SrNiRuP$_{2}$ in I$\bar{4}$m2; r²SCAN; plasma frequency: 3.95 eV; rms Fermi velocity: 4.41 ×10⁵ m/s; resistivity times mean free path: 14.9 ×10⁻¹⁶ Ω m²; lowest plasma frequency: 2.87 eV; highest plasma frequency: 4.39 eV; resistivity times mean free path along best axis: 12.0 ×10⁻¹⁶ Ω m²
Y$_{4}$Rh in I4$_{1}$/amd; r²SCAN; plasma frequency: 1.88 eV; rms Fermi velocity: 2.08 ×10⁵ m/s; resistivity times mean free path: 31.0 ×10⁻¹⁶ Ω m²; lowest plasma frequency: 1.74 eV; highest plasma frequency: 1.95 eV; resistivity times mean free path along best axis: 28.1 ×10⁻¹⁶ Ω m²
Sr$_{2}$Pd$_{3}$GaGe$_{4}$ in P$\bar{4}$m2; r²SCAN; plasma frequency: 4.81 eV; rms Fermi velocity: 6.67 ×10⁵ m/s; resistivity times mean free path: 14.7 ×10⁻¹⁶ Ω m²; lowest plasma frequency: 3.12 eV; highest plasma frequency: 5.46 eV; resistivity times mean free path along best axis: 11.7 ×10⁻¹⁶ Ω m²
Y$_{5}$RuPd$_{4}$ in P4/mmm; r²SCAN; plasma frequency: 4.96 eV; rms Fermi velocity: 6.52 ×10⁵ m/s; resistivity times mean free path: 13.9 ×10⁻¹⁶ Ω m²; lowest plasma frequency: 4.95 eV; highest plasma frequency: 4.97 eV; resistivity times mean free path along best axis: 13.5 ×10⁻¹⁶ Ω m²
LiMgCd$_{6}$ in P$\bar{6}$m2; r²SCAN; plasma frequency: 6.53 eV; rms Fermi velocity: 11.2 ×10⁵ m/s; resistivity times mean free path: 13.6 ×10⁻¹⁶ Ω m²; lowest plasma frequency: 6.51 eV; highest plasma frequency: 6.56 eV; resistivity times mean free path along best axis: 13.6 ×10⁻¹⁶ Ω m²
NbNi$_{3}$Pd$_{2}$ in Cmmm; r²SCAN; plasma frequency: 3.61 eV; rms Fermi velocity: 3.36 ×10⁵ m/s; resistivity times mean free path: 14.4 ×10⁻¹⁶ Ω m²; lowest plasma frequency: 2.91 eV; highest plasma frequency: 4.14 eV; resistivity times mean free path along best axis: 11.6 ×10⁻¹⁶ Ω m²
La5Mg2Sn in I4/mmm; r²SCAN; plasma frequency: 2.56 eV; rms Fermi velocity: 2.85 ×10⁵ m/s; resistivity times mean free path: 22.9 ×10⁻¹⁶ Ω m²; lowest plasma frequency: 2.15 eV; highest plasma frequency: 3.22 eV; resistivity times mean free path along best axis: 15.1 ×10⁻¹⁶ Ω m²
Nb$_{3}$IrN in Cmcm; r²SCAN; plasma frequency: 3.59 eV; rms Fermi velocity: 3.22 ×10⁵ m/s; resistivity times mean free path: 13.2 ×10⁻¹⁶ Ω m²; lowest plasma frequency: 3.19 eV; highest plasma frequency: 4.01 eV; resistivity times mean free path along best axis: 11.1 ×10⁻¹⁶ Ω m²